Calculated properties

| Formula | Case | Functional | Remark | Mean length of the bonds involved in the stretch [Å] | Cartesian force constant of the bonded pair projected onto the bond axis [eV/Å²] |
|---|---|---|---|---|---|
| α-cristobalite SiO₂(101) surface with 4.9 single silanol groups per nm² | band of the O-H stretch of OH bonded to Si (the lower in wavenumber of 2 such; one mode per cell) at the reacting site after the step Zn-O-H* + HfCl4 → Zn-O-HfCl3* + HCl (earlier: ZnMe2 binds at O-H and loses Me as CH4, then H2O replaces the grafted group's Me with OH, releasing CH4), 1.6 nm² cell | r2SCAN+rVV10 | the product may have lower forms | 0.965 | 48.1 |